Compound	Space group	Functional	Average volume per atom [Å³ per atom]
SrRhZnSn₂	#129	DFT (r2SCAN)	23.3